Crystal & Symmetry & Case & Theory & Remark & Result \\
\hline
ZnSnO3 glass & - & reaction Zn-O + H2O → Zn-OH + H-O of one molecule with one Zn-O bond, at one 2 Å bond picked for a low transition state, with the attacked Zn bonded to 4 O, and the leaving O to 2 Zn and 1 Sn at angles of 97° and 125° to the bond & r2SCAN+rVV10 & a learned potential made the glass; other bonds change too; includes a lasting rearrangement of the glass & ΔE_ZPE (free gas + empty glass → pre-reactive complex) 0.13 eV; ZPE(TS) − ZPE(free gas) − ZPE(empty glass) 0.06 eV; ZPE correction to ΔE_rxn (relative to the separated gas molecule and glass) 0.10 eV \\
bare AlN (10-10) substrate & - & Cl atom (bonded to Si; one of 4 alike) of intact adsorbed Si2Cl6, coverage 1.08 per nm² & r2SCAN ΔSCF on r2SCAN+rVV10 geometries & not checked against measurements; at best metastable, as a reacted form is lower & Cl 2p3/2 XPS chemical shift referenced to the Cl atom bonded to Si in the free Si2Cl6 molecule -0.53 eV; Cl 2p3/2 binding-energy shift excluding final-state relaxation, relative to Cl bound to Si in gaseous Si2Cl6 0.62 eV; final-state contribution to the Cl 2p3/2 core-level shift relative to Cl bonded to Si in gas-phase Si2Cl6 -1.15 eV \\
gaseous Co(C2Me2)(CO)2(NO) & - & name: (2-butyne)dicarbonyl(nitrosyl)cobalt & r2SCAN-D4//ωB97X-D3(BJ) & not checked against measurements; the double hybrid and the other functionals disagree & vertical electron affinity (VEA) 0.39 eV; vertical detachment energy (VDE) of the anion 1.58 eV \\
reaction Ir(hfac)(CO)2* → Ir(hfac)(CO)* + CO* on Ir(211) precovered with 1.1 hfac per nm² & - & 1.82 nm² cell, hfac: hexafluoroacetylacetonate & rev-vdW-DF2 & this method missed its lab check on clean surfaces' barriers & Ea from the adsorbed reactant 0.01 eV; ETS − E(gas-phase reactant) -3.92 eV; change in apparent activation energy relative to the clean surface, both measured from the gas phase 0.26 eV \\
4H-SiC & P63mc & Sc on Si's site next to a vacancy of C, 4H polytype, charge 0, spin 1/2, on the hexagonal site of C and the quasi-cubic site of Si, about Cs symmetry, nucleus: Si with 3 C at 1.86 to 1.88 Å, with the most spin & DD-PBE0 on HSE06 geometries & the isotropic part lacks core polarization & isotropic hyperfine constant a(²⁹Si) -203 MHz; anisotropic part b of the silicon-29 hyperfine interaction (where A∥ = a + 2b) -40.6 MHz \\
third transition state in the aqueous cleavage of the Ti-O bond of Ti(OSiH3)2(OH)-OSiH3 (a cluster model of a silicate of Ti) by F⁻ & - & 3 further explicit waters, etchant at 1 mol/L, a path on which the metal first binds the new group; at this point: Ti-O breaks & B3LYP-D4/C-PCM & the vibrations don't confirm a saddle & Ti–O distance to the leaving group 3.260 angstrom; magnitude of the imaginary wavenumber 18 1/cm \\
Ge(111), with one H on each top Ge atom & - & etch step (*Ge)3GeBr + HBr(g) → (*Ge)2GeBr2 + *GeH (HBr breaking the Ge-Ge back bond), 1.25 nm² cell & r2SCAN+rVV10 & - & Ge-Br distance at the transition state (a bond that the reaction forms) 3.30 Å; Ge-H distance at the transition state (a bond that the reaction forms) 1.79 Å; bromine–hydrogen separation in the transition state for the bond that breaks 2.24 angstrom; TS bond distance of the Ge–Ge bond cleaved in the reaction 2.95 angstrom; lower limit of the transition-state imaginary vibrational frequency 325 1/cm \\
a-InGaZnO4 with 6.9 surface OH sites per nm² & - & band of the O-H stretch of OH bonded to Ga and Mo (one mode per cell) at the reacting site after the step O-H* + MoO2Cl2 → O-MoO2Cl* + HCl, 1.2 nm² cell & r2SCAN+rVV10 & such values missed their lab check in r2SCAN+rVV10; one small patch, and a learned potential made the glass; the product may have lower forms & band position (harmonic approximation) 3783 1/cm; fundamental frequency in the Morse oscillator model 3595 1/cm; harmonic frequency of the deuterated isotopologue (D replacing H) 2754 1/cm \\
amorphous Ga-Zn-O with Ga:Zn = 1:5 & - & O atom (of a hydroxyl; neighbours Zn at 2.01 Å (which has 4 O), Zn at 2.04 Å (4 O), Zn at 2.24 Å (5 O); H at 0.987 Å; 0.99 Å from the defect) at interstitial H (charge -1; as a hydroxyl; nearest metals Zn at 2.3 Å, Zn at 2.3 Å, Ga at 2.4 Å, Zn at 2.4 Å and Zn at 2.6 Å) & r2SCAN & not checked against measurements; a learned potential made the glass; it may ionize in a larger cell; metals trap two of the electrons, and in HSE06 such forms are almost never as stable as charge +1; without the cell's charged background, about 0.2 eV higher per unit of positive charge; with the core hole its sign may differ & initial-state O 1s binding energy relative to the average for oxygen in the defect-free film 0.47 eV; O 1s binding energy shift without final-state effects, relative to the same atom in the absence of the defect 0.35 eV \\
gaseous Nb(SiMe3)Cl4 & - & name: tetrachloro(trimethylsilyl)niobium & binary-encounter-Bethe (BEB) theory on Hartree-Fock orbitals with an ωB97M-V threshold & not checked against measurements & maximum total EI cross section 27.4 Å²; electron energy at the peak of the ionisation cross section 72 eV \\
zinc blende gallium(III) phosphide & F-43m & pair made of Si incorporated on the Ga sublattice and Zn incorporated on the Ga sublattice, charge 0 & r2SCAN & - & 4-atom average of the Ga net atomic charge (Bader) at 5.1 Å from the defect center 0.80 e; Q_Ga (Bader, single atom at r = 5.8 Å from the defect centre) 0.80 e \\
bilayer of GaSe-type GaInSe2 (Se-Ga-In-Se from the bottom) in AbbA CaaC stacking & - & sites lettered from the bottom, anions in capitals & rev-vdW-DF2 with spin-orbit coupling & not checked against measurements & valence-band maximum (VBM) energy referenced to the upper vacuum level, at a fraction 0.19 of the path from Γ to K -5.908 eV; VBM weight on layer 1 from the bottom 38 %; VBM weight on layer 2 from the bottom 62 %; EC(Γ) − E_vac,top -5.009 eV; layer 1 contribution to the CBM (layers counted from the bottom) 60 %; layer 2 contribution to the CBM (layers counted from the bottom) 40 % \\
bare hexagonal La2O3(0001) & - & Cl atom (bonded to 2 La of the surface) of reacted SiHCl3 (split into Cl2HSi (on La and O) and Cl (on La)), coverage 0.83 per nm² & HSE06 ΔSCF on r2SCAN+rVV10 geometries & its lab check passed, but had no case like this; other products may be lower; a little less sure, as it converged slowly & Cl 2p3/2 binding energy (referenced to the vacuum level of the adsorbate-free surface, calibrated to one measured line) 202.40 eV \\
clean W(110) & - & one impact of a neutral 50 eV Ar atom, incident along the normal, on a line that passes 1.57 Å from W at the top and 1.69 Å from W at the top, slab at 0 K, depths below the host's highest atom, negative above it & r2SCAN molecular dynamics & one trajectory, not a mean & projectile depth after 0.8 fs -3.97 angstrom; projectile depth after 5 fs -3.32 angstrom; projectile depth after 9.2 fs -2.67 angstrom; projectile depth after 13.4 fs -2.02 angstrom; projectile depth after 17.7 fs -1.37 angstrom; projectile depth after 22.4 fs -0.73 angstrom \\
a single Rh adatom on monolayer 1T-SnS2 & - & - & transition-state theory on PBEsol with r2SCAN+rVV10's prefactor & the same calculation in r2SCAN+rVV10 missed its lab check on barriers & hop frequency per pathway in the easiest direction at 25 °C 1e-15 s⁻¹; hop frequency per pathway in the easiest direction at 100 °C 4.1e-10 s⁻¹; hop frequency per pathway in the easiest direction at 250 °C 0.0010 s⁻¹; hop frequency per pathway in the easiest direction at 400 °C 3.5 s⁻¹ \\
gaseous IrF2(OH) & - & name: difluoro(hydroxo)iridium & G0W0@ωB97X-D3(BJ)//ωB97X-D3(BJ) & not checked against measurements & electron binding energy of occupied level 19, numbered downward from the highest with degenerate levels taken together 31.7 eV; electron binding energy of occupied level 20, numbered downward from the highest with degenerate levels taken together 36.2 eV; electron binding energy of occupied level 21, numbered downward from the highest with degenerate levels taken together 36.8 eV \\
H-decorated V_O near the interface between Al2O3 and GaN(0001) & - & 1.1 Å into the amorphous Al2O3 from interface 1, the Ga face, (0001), of GaN against Al2O3 & HSE06 & one site in one model; shallow levels aren't counted; the passivant doesn't stay bonded at the defect; includes a wider rearrangement of the stack & stable charge state at the VBM of GaN 3 e; thermodynamically stable charge state at EF = E_CBM in GaN 1 e \\
hafnium zirconate & Pc & pair made of Al incorporated on the Zr sublattice and Ta incorporated on the Hf sublattice, polar orthorhombic phase, Hf and Zr in alternate (001) planes, charge -1, spin 1/2, about C1 symmetry, nucleus: Hf with 7 O at 2.04 to 2.25 Å, 3.49 Å from the atom with the most spin & HSE06 & - & N↑ − N↓ in the atom's Voronoi cell 0.003 electrons; d-projected spin magnetization within the atom's PAW sphere 0.002 electrons \\
AlF3/α-AlF3(01-12) with one AlF3 unit added & - & ligand transfer F* + Ga(NMe2)3 → NMe2* + GaF(NMe2)2, which hands NMe2 to the added Al atom (originally bonded to 5 F), 1.92 nm² cell & rev-vdW-DF2//r2SCAN+rVV10 & not checked against measurements; the product has a lower form & reaction energy from the separated reactants to the separated products 0.54 eV; energy to desorb the gaseous product 2.51 eV \\
zinc blende gallium(III) antimonide & F-43m & pair made of Zn incorporated on the Ga sublattice and a H interstitial defect, charge 0, C3v symmetry, atom: the defect's H, with 1 Sb and 1 Zn as neighbours & r2SCAN & - & highest single-atom vibrational wavenumber with all other atoms frozen 1906 1/cm; ν̃_E (intermediate-stiffness axis, all other atoms fixed) 284 1/cm; Einstein-oscillator wavenumber ν̃_E for one atom vibrating along its axis of smallest force constant in an otherwise rigid lattice 282 1/cm \\
amorphous Ga-Zn-O with Ga:Zn = 5:1 & - & nearest metal to an H on metal at an O vacancy holding one H (charge -1; with two electrons trapped on metals) & r2SCAN ΔSCF & not checked against measurements; a learned potential made the glass; without the cell's charged background, about 0.2 eV higher per unit of positive charge; some sites include a lasting rearrangement of the glass & avg. ΔBE(Ga 2p) (21 Ga sites, vs. mean Ga BE of the defect-free film) -0.31 eV; ΔEB(Ga 2p) relative to the Ga average in the defect-free film (minimum of 21 Ga sites) -0.79 eV; maximum ΔEB(Ga 2p) over 21 Ga-occupied sites, referenced to the mean for Ga in the defect-free film 0.40 eV; Ga 2p core-level binding energy shift relative to the Ga average in the defect-free film, averaged over the 12 sites bonded to 3 O and 1 H -0.31 eV; Ga 2p core-level binding energy shift relative to the Ga average in the defect-free film, averaged over the 9 sites bonded to 4 O and 1 H -0.32 eV \\
β-Ga2O3 & C2/m & Fe on Ga's site next to interstitial H, in its lowest form at each charge & HSE06 & the supercell may bias an open shell's anisotropy; not checked against measurements & biaxial strain coefficient of the formation energy, (001) plane, tensile strain positive, charge state q = 0 -128 meV/%; formation energy change per unit tensile strain under [100] uniaxial stress, defect charge 0 -41 meV/% \\
TiBr4 on Al-terminated Al3Ti(110) with 17.1 preadsorbed Al atoms per nm² & - & 1.4 nm² cell & r2SCAN+rVV10//rev-vdW-DF2 & the same calculation in rev-vdW-DF2 missed its lab check on clean surfaces & ΔE_ads (negative for stable adsorption) -0.67 eV \\
monoclinic HfO2 & P21/c & Sn on Hf's site next to interstitial O, charge +1, spin 1/2, about C1 symmetry, nucleus: O with 1 O at 1.37 Å and 2 Hf at 2.16 to 2.55 Å, part of the defect and with the most spin & DD-PBE0 on HSE06 geometries & - & isotropic ¹⁷O HFCC -43.9 MHz; A_dip(¹⁷O) (A∥ = A_iso + 2A_dip) -100 MHz; N↑ − N↓ in the atom's Voronoi cell 0.540 electrons \\
Y2Si2O7 glass & - & one H2O molecule & r2SCAN+rVV10 & not checked against measurements; a learned potential made the glass; for the intact gas, which may also react with the glass & E(host + gas) − E(host) − E(free gas) at the most stable site (median of 5 cells) -1.24 eV; ZPE-corrected solution energy at the most stable site (relative to the free gas, negative if bound, median of 5 cells) -1.11 eV \\
wurtzite GaN & P63mc & interstitial Fe, charge +1, 3 unpaired electrons, no free-carrier scattering, 1e20 defects/cm³ & PBEsol (partly with r2SCAN force constants) + T-matrix and Boltzmann transport & the same calculation in r2SCAN missed its lab check on dopants that give free carriers; the defect's scattering is probably a little low; leaves out scattering by the defect's spin or reorientation & mode-averaged phonon-defect scattering rate at ν = 1 THz 0.27 ns⁻¹; mode-averaged phonon-defect scattering rate at ν = 1.5 THz 1.7 ns⁻¹; mode-averaged phonon-defect scattering rate at ν = 2 THz 7.3 ns⁻¹; mode-averaged phonon-defect scattering rate at ν = 3 THz 150 ns⁻¹; mode-averaged phonon-defect scattering rate at ν = 4 THz 110 ns⁻¹; mode-averaged phonon-defect scattering rate at ν = 6 THz 93 ns⁻¹ \\
Ni at the Mo(110)/TiN(001) coincidence interface & - & most stable site, one solute atom per 0.84 nm², matched at 12:10 surface cells, rotated by 26.2°, TiN strained by -1.9% and -4.1% & r2SCAN & an idealized interface, with no sites tried inside the TiN & minimum Ni-Mo distance from the solute 2.42 angstrom; minimum Ni-Ti distance from the solute 2.55 angstrom; atoms-in-molecules (AIM) charge of the Ni solute atom -0.99 e; on-site moment of the Ni solute by Hirshfeld population analysis 0.00 μB; site volume of the Ni solute from Voronoi tessellation 13.0 Å³ \\
V_Si near the interface of HfO2 over SiO2 on Si(001) & - & 4.4 Å into the Si from interface 1, the upper (001) face of Si against SiO2, at a site bonded to 4 Si & r2SCAN & one site in one model; a nearby site is lower; a lower state of another sort isn't counted; a broken-symmetry spin state; the same calculation in HSE06 missed its lab check & thermodynamic transition level ε(0/-1) relative to the Si valence band maximum 0.25 eV \\
Si-Si bond breaking in Si(OH)F-Si by F⁻/NH4⁺ in water, edge site, ten-atom Si cage with H termination, (100)-face cluster model & - & 3 further explicit waters, etchant at 1 mol/L, its parts already together, associative path & LC-ωPBE-D3(BJ)/SMD//B3LYP-D4 & this method missed its lab check; the change with temperature is unreliable & log10 of the reaction rate per bond in 1/s from the Eyring equation at 80 °C with the preassociated etchant complex at 1 M 3.8 \\
amorphous In-Ga-O with In:Ga = 2:1 & - & O atom (bonded to 3 In; 2.72 Å from the defect) at an O vacancy with one H 4.3 Å away (charge -1; as H on metal; the missing O was bonded to 2 In and 1 Ga; the metals nearest to the vacant site are In at 1.8 Å, In at 2.0 Å, In at 2.2 Å, In at 2.3 Å and In at 3.8 Å) & r2SCAN & not checked against measurements; a learned potential made the glass; it may ionize in a larger cell; metals trap two of the electrons, and in HSE06 such forms are almost never as stable as charge +1; without the cell's charged background, about 0.2 eV higher per unit of positive charge; with the core hole its sign may differ & initial-state O 1s binding energy relative to the average for oxygen in the defect-free film -0.01 eV; O 1s binding energy shift without final-state effects, relative to the same atom in the absence of the defect -0.03 eV \\
HfSiO4 & I41/amd & N on O's site, net spin 0 μB at charge +1 and 1 μB at charge 0 & DD-r2SCAN + one-dimensional multiphonon theory with HSE06 coupling & one charge is never the lowest (negative U); the same atoms are lower as another defect; the spin is unsure; a lower electronic state was found; one vibration describes it poorly; from an extrapolated curve; other routes probably dominate; such values missed their lab check badly, and real capture can be far faster & electron capture cross-section σn at 300 K via direct multiphonon emission, defect charge q = +1 before capture 2.9e-16 cm² \\
amorphous In-Zn-O with In:Zn = 1:3 & - & O atom (bonded to 4 Zn at 1.91 to 2.02 Å), defect-free, quenched sample 5 & r2SCAN & such values missed their lab check; a learned potential made the glass & NQCC C_Q for ¹⁷O -1.77 MHz; η (EFG) 0.84 \\